Simulation summary

## Cu3Ir [P6_3/mcm]
DFT-r2SCAN results
remark: the magnetic order is undecided
largest atomic magnetic moment: 0.31 μB
spontaneous magnetization: 0.00 T
modulus of the electron spin polarization P(EF): 0.00 %
FM stabilisation energy against the most favourable competing order: -1 meV per magnetic atom